First-principles data

| formula | case | theory | remark | energy of the final state relative to the initial state [eV] |
|---|---|---|---|---|
| Si dangling-bond trap with three C back-bonds near the nitridated SiO₂/4H-SiC interface on the polar faces | 0.7 Å into the 4H-SiC from interface 1, the Si face, (0001), of 4H-SiC against nitrided SiO2, total charge 0, reaction: Si• + HF → Si-F + H | RPBE | one path at one site in one model; the reactants have a lower arrangement; the products have a lower arrangement; not checked against measurements | 0.01 |
| Si₄O₅N₂/Si(001) interface | Si dangling bond (backed by three Si, a centre of the Pb family) near the interface, 0.9 Å into the Si from interface 1, total charge 0, reaction: Si• + HF → Si-F + H | DFT-HSE06 | one path at one site in one model; the released atom ends up bonded, not free; an end point may not be fully relaxed; the path dips below its start; not checked against measurements | -0.58 |
| near-interface Si dangling-bond defect (two Ge neighbors, one Si neighbor) in HfO₂/SiO₂/strained Si₀.₇₅Ge₀.₂₅(001) (lattice-matched in plane to Si) | 0.6 Å into the Si0.75Ge0.25 from interface 4, the lower (001) face of Si0.75Ge0.25 against SiO2, total charge 0, reaction: Si• + HCl → Si-Cl + H | r2SCAN+rVV10 | one path at one site in one model; the released atom ends up bonded, not free; not checked against measurements | -0.43 |
| SiO2 on Si(110) | Si dangling bond (backed by three Si, a centre of the Pb family) near the interface, 0.7 Å into the Si from interface 2, total charge 0, reaction: Si• + HF → Si-F + H | RPBE | one path at one site in one model; the released atom ends up bonded, not free; an end point may not be fully relaxed; the path dips below its start; not checked against measurements | -0.33 |
| V_N near the interfaces of Si₃N₄ on polar-terminated GaN | 1.2 Å into the amorphous Si3N4 from interface 1, the Ga face, (0001), of GaN against Si3N4, total charge +2, reaction: H in the N vacancy → the vacancy + H on a nearby anion | DFT-r2SCAN | one path at one site in one model; the products have a lower arrangement; not checked against measurements | 0.12 |